{"formula": "bare, unpassivated (110) RuAl", "case": "surface Ru atom (bonded to 6 Al and 4 Ru, and to 2 C and Co of the adsorbate; 0.3 Å above the adsorbate-free surface's top heavy atom) beside reacted CoCp2 (split into C10H8Co (on Ru) and 2 × H (on Ru)), surface coverage 1.00 nm⁻²", "xc": "RPBE ΔSCF on r²SCAN+rVV10 geometries", "remark": "its lab check passed, but had no case like this; other products may be lower", "Ru 3d5/2 BE shift from the substrate signal [eV]": 0.46}
{"formula": "SiH2F2 on Si-terminated RhSi(011) in the MnP structure, indexed with b < a < c", "xc": "rev-vdW-DF2", "remark": "some starts fell apart, so it may be short-lived", "ΔZPE_ads [eV]": -0.02, "net QTAIM charge on the adsorbate [e]": -0.03, "change in work function due to adsorption of one adsorbate per 1.58 nm² [eV]": 0.40, "highest harmonic vibrational frequency of the adsorbate [cm⁻¹]": 2112}
{"formula": "Si", "sg": "Fd-3m", "case": "Sb on Si's site at the 90° Shockley partial, Burgers vector 1/6⟨112⟩, line along ⟨110⟩, glide plane (111), core structure: glide set, with the double-period reconstruction, one defect per 15.4 Å of line", "xc": "HSE06 on r²SCAN geometries", "remark": "the same calculation in r2SCAN missed its lab check", "segregation energy to the dislocation for charge state +1, sign chosen so that positive means attraction [eV]": 0.28}
{"formula": "gaseous AlH(nPr)⁻", "case": "anion of: hydrido(propyl)aluminium", "xc": "ωB97M-V//ωB97X-D3(BJ)", "multiplicity of the electronic ground state": 1}
{"formula": "gaseous Al(CH3CH(CH2)CH3)2Br", "case": "partial pressure 10 Pa in 100 Pa of N2", "xc": "unimolecular rate theory on CCSD(T)//PBE0-D3(BJ)", "remark": "the same calculation in ωB97M-V missed its lab check on main-group rates", "log10 of the total first-order rate constant for one-step unimolecular decomposition, in s⁻¹, at 100 °C": -3.8, "log10 of the total first-order rate constant for one-step unimolecular decomposition, in s⁻¹, at 200 °C": -0.3, "log10 of the total first-order rate constant for one-step unimolecular decomposition, in s⁻¹, at 300 °C": 2.1, "log10 of the total first-order rate constant for one-step unimolecular decomposition, in s⁻¹, at 400 °C": 3.7, "T at which k_uni,tot = 0.01 s⁻¹ (one-step decomposition) [°C]": 145}
{"formula": "gallium zinc oxide (amorphous, 1 Ga per 2 Zn)", "case": "Ga atom (bonded to 4 O; 3.02 Å from the defect) at interstitial H (charge -1; as H on metal; nearest metals Zn at 1.6 Å, Zn at 1.7 Å, Zn at 2.9 Å, Ga at 3.0 Å and Zn at 3.2 Å)", "xc": "HSE06 on r²SCAN geometries", "remark": "such values missed their lab check; a learned potential made the glass; usually not the lowest form at this charge", "⁷¹Ga NMR quadrupolar coupling parameter C_Q [MHz]": -24.1}
{"formula": "C2H4 neutral loss (Co(C2H4)2⁻ → Co(C2H4)⁻, gas phase)", "xc": "ωB97M-V//ωB97X-D3(BJ)", "remark": "not checked against measurements; a ground state's spin is unsure; spin-contaminated", "E_diss at 0 K [eV]": 1.53}
{"formula": "wurtzite Al0.67Sc0.33N doped with 16.7% B on the cation sites", "case": "(0001) film, +3% epitaxial strain, one Al24Sc16B8N48 SQS supercell", "xc": "r²SCAN", "remark": "the same calculation in r2SCAN+rVV10 missed its lab check", "ion-clamped dielectric constant perpendicular to c": 5.27, "electronic dielectric constant along [0001]": 5.46}
{"formula": "InGaZnO4", "sg": "P2/m", "case": "Re on Ga's site, with its cations ordered, net spin 1 μB at charge +3 and 2 μB at charge +2", "xc": "DD-r²SCAN", "remark": "such values missed their lab check", "Franck–Condon energy EFC in final charge state +3, from the ground-state geometry of initial charge state +2 [eV]": 1.03, "SHR in charge state +3, from the geometry of charge state +2": 24, "effective phonon energy at charge +3, +3/+2 configuration coordinate [meV]": 39, "Franck–Condon energy EFC in final charge state +2, from the ground-state geometry of initial charge state +3 [eV]": 1.08, "SHR in charge state +2, from the geometry of charge state +3": 25, "effective phonon energy at charge +2, +3/+2 configuration coordinate [meV]": 39}
{"formula": "m-HfO2", "case": "Hf self-interstitial (Hf_i), overall spin moment 1 μB when the defect charge is +3, 0 μB when it is +2", "xc": "r²SCAN + one-dimensional multiphonon theory with HSE06 coupling", "remark": "other routes probably dominate; such values missed their lab check badly, and real capture can be far faster", "direct nonradiative multiphonon electron capture cross section at T = 300 K, initial charge state +3 [cm²]": 3.5e-15}
{"formula": "Ru(0001), with a quarter layer of O in hcp hollows (2×2)", "case": "Cl atom (bonded to Zr) of intact adsorbed ZrCl4, coverage 0.99 per nm²", "xc": "PBEsol ΔSCF on r²SCAN+rVV10 geometries", "remark": "not checked against measurements", "Cl 2p3/2 XPS chemical shift referenced to Cl bonded to Zr in the free ZrCl4 molecule after addition of the adsorbate-free surface's work function [eV]": -2.25}
{"formula": "single F-for-Rh substitution in the uppermost atomic plane of Rh(111)", "case": "F shifts off the site during geometry optimization", "xc": "rev-vdW-DF2", "remark": "this method missed its lab check on pure metals", "F-for-Rh substitutional energy with μ(F) = E(HF, gas) − ½E(H2, gas) and μ(Rh) = E(solid Rh) per atom [eV]": 1.14, "solute segregation energy (zero at the corresponding site 4.3 Å deep, negative where this site is more stable) [eV]": -2.71}
{"formula": "non-crystalline In–Ga–Zn oxide with [In]:[Ga]:[Zn] = 2:1:1", "case": "In atom (bonded to 4 O; to 6 O without the defect; 3.35 Å from the defect) at interstitial H (charge -1; as a hydroxyl; nearest metals Zn at 2.5 Å, Zn at 2.6 Å, In at 2.6 Å, In at 2.8 Å and Ga at 2.8 Å)", "xc": "r²SCAN", "remark": "not checked against measurements; a learned potential made the glass; metals trap two of the electrons, and in HSE06 such forms are almost never as stable as charge +1; includes a lasting rearrangement of the glass; without the cell's charged background, about 0.2 eV higher per unit of positive charge; with the core hole its sign may differ", "initial-state In 1s binding energy relative to the average for indium in the defect-free film [eV]": 0.43, "change in the atom's initial-state In 1s binding energy on introducing the defect [eV]": 0.66}
{"formula": "interstitial O in an amorphous SiO2 stack with W(110) electrodes on both sides and 1.8 extra O per nm²", "case": "z = 8.6 Å from the electrode's outer plane, interface 2, within a-SiO2, 8.8×10¹³ cm⁻²", "xc": "r²SCAN", "remark": "one site in one model; a lone defect's would differ; only one void was searched; not checked against measurements", "defect formation energy for electrons exchanged with the electrode Fermi level, with respect to O2 molecules [eV]": 0.79}
{"formula": "wurtzite-type AlN with scandium on 41.7% of the cation sites, filling adjoining basal planes sequentially", "case": "stress-free conditions, Al28Sc20N48 computational cell, concerted polarization reversal of the whole cell via the layered hexagonal geometry", "xc": "GGA-PBEsol", "remark": "not checked against measurements", "energy barrier to polarisation reversal, ΔEb [meV per formula unit]": 35.1, "total energy change on polarization reversal with the dopant configuration frozen [meV per formula unit]": -6.7}
{"formula": "slab model of the tetragonal ZrO2 (110) surface (P42/nmc, free-standing, 7 cation layers)", "case": "indexing cell: 3.6 × 3.6 × 5.2 Å, adsorbates: none", "xc": "r²SCAN+rVV10", "remark": "not checked against measurements; it may have no barrier to the lower form; only metastable", "surface formation energy (mean of both faces) [J/m²]": 2.08, "relative energy ΔE referenced to monoclinic P21/c bulk [meV per cation]": 551.8, "E_rel with respect to the lowest minimum located for this film [meV per cation]": 79, "absolute value of the vacuum-level discontinuity across the film [eV]": 0.01}